First-principles data

Ru6CoCuAl8 [#123], neutral cobalt-on-ruthenium antisite (CoRu) (site 3 of 4), supercell of 32 atoms
functional: PBEsol
average DOS within approximately ±0.4 eV of the Fermi level: 0.574 states/eV per atom

HfZr3STe7 [P3m1], Y substituting for Hf, 1 in 4
functional: rVV10
average DOS within approximately ±0.4 eV of the Fermi level: 0.288 states/eV per atom

SnSi7 [P21/m]
functional: GFN1-xTB (tight binding)
average DOS within approximately ±0.4 eV of the Fermi level: 0.158 states/eV per atom

Pt7PdGe3Si5 [Pm], neutral Si vacancy (site 4 of 5), 32-atom cell
functional: PBEsol
average DOS within approximately ±0.4 eV of the Fermi level: 0.236 states/eV per atom

Sc3Ti2N4 [#12]
functional: HSE06
average DOS within approximately ±0.4 eV of the Fermi level: 0.273 states/eV per atom

NiB [Cmcm], Sb substituting for Ni, 1 in 12
functional: r2SCAN+SOC
average DOS within approximately ±0.4 eV of the Fermi level: 0.432 states/eV per atom

CoPt3 [#221], titanium dopant on a cobalt site (TiCo), 1 in every 8 substituted
functional: LDA
average DOS within approximately ±0.4 eV of the Fermi level: 1.366 states/eV per atom
spin polarization around the Fermi energy: -39.99 %
cell spin magnetic moment: 17.62 μB
max. atomic spin moment ms: 1.842 μB

Ti2Rh [#139], calcium dopant on a rhodium site (CaRh), 11.1% Ca substitution
functional: r2SCAN+D3(BJ)
average DOS within approximately ±0.4 eV of the Fermi level: 0.712 states/eV per atom

NbRh2Cu [#123], neutral niobium-on-copper antisite (NbCu), supercell of 32 atoms
functional: HSE06
average DOS within approximately ±0.4 eV of the Fermi level: 0.289 states/eV per atom

MnCu4ZnAl2 [#123]
functional: PBEsol
average DOS within approximately ±0.4 eV of the Fermi level: 0.379 states/eV per atom
spin polarization around the Fermi energy: -18.22 %
max. atomic spin moment ms: 3.140 μB

Mo3VS4Te4 [#6]
functional: HSE06+D3(BJ)
average DOS within approximately ±0.4 eV of the Fermi level: 0.223 states/eV per atom

Mn2Ni5Si [#55], molybdenum dopant on a manganese site (MoMn), 1 in every 8 substituted
functional: r2SCAN
average DOS within approximately ±0.4 eV of the Fermi level: 0.476 states/eV per atom
spin polarization around the Fermi energy: -5.01 %
cell spin magnetic moment: 38.4 μB
max. atomic spin moment ms: 3.766 μB

La5Ag3 [#123], hafnium dopant on a lanthanum site (HfLa) (next to 8 Ag and 6 La), 1 in every 20 substituted
functional: OFR2
average DOS within approximately ±0.4 eV of the Fermi level: 1.223 states/eV per atom

TiIrGe [#62], neutral carbon interstitial (C_i), supercell of 24 atoms
functional: PBEsol
average DOS within approximately ±0.4 eV of the Fermi level: 0.607 states/eV per atom

Sn3Te4 [#166], bismuth dopant on a tin site (BiSn) (site 2 of 2), 1 in every 12 substituted
functional: rVV10
average DOS within approximately ±0.4 eV of the Fermi level: 0.540 states/eV per atom

HfGe2BiO8 [#119]
functional: PBEsol
average DOS within approximately ±0.4 eV of the Fermi level: 0.142 states/eV per atom
VRH shear modulus G: 70.03 GPa
VRH Young's modulus: 185.2 GPa
C11: 300.3 GPa
C12: 64.47 GPa
C13: 122.0 GPa

ZnInSn [#216], gallium dopant on a zinc site (GaZn), 1 in every 8 substituted
functional: PBEsol
average DOS within approximately ±0.4 eV of the Fermi level: 0.452 states/eV per atom

Ru3RhAl4 [#123], cadmium dopant on an aluminum site (CdAl) (next to 4 Rh and 4 Ru), 1 in every 16 substituted
functional: rVV10
average DOS within approximately ±0.4 eV of the Fermi level: 0.661 states/eV per atom

LaPt4CuAl2 [C2/m]
functional: PBEsol
average DOS within approximately ±0.4 eV of the Fermi level: 0.417 states/eV per atom

Ru4Rh [#164], platinum dopant on a ruthenium site (PtRu) (site 1 of 4), 12.5% Pt substitution
functional: r2SCAN+SOC
average DOS within approximately ±0.4 eV of the Fermi level: 0.998 states/eV per atom

Pt2Au2Cu3 [#2], indium dopant on a gold site (InAu), 1 in every 8 substituted
functional: HSE06
average DOS within approximately ±0.4 eV of the Fermi level: 0.276 states/eV per atom

Ca4AlSn3 [#140]
functional: r2SCAN+SOC
average DOS within approximately ±0.4 eV of the Fermi level: 0.228 states/eV per atom

ordered Hf0.25Zr0.5Ti0.25N [#99], tungsten dopant on a zirconium site (WZr) (site 1 of 2), 1 in every 8 substituted
functional: PBEsol
average DOS within approximately ±0.4 eV of the Fermi level: 0.363 states/eV per atom

YSc2Pt9 [#123], tantalum dopant on a scandium site (TaSc), 1 in every 4 substituted
functional: r2SCAN
average DOS within approximately ±0.4 eV of the Fermi level: 0.518 states/eV per atom